Calculations on cubic Pt$_2$NiRu (Fm$\bar{3}$m, No. 225) (constrained to the RuNiAl$_2$ lattice) with DFT (PBEsol) yield a maximum local spin moment of 0.950 Bohr magnetons.
Calculations on HfVI6 (C2/m) (+1.5% biaxial strain in the (0001) plane) with HSEsol yield a maximum local spin moment of 2.700 Bohr magnetons.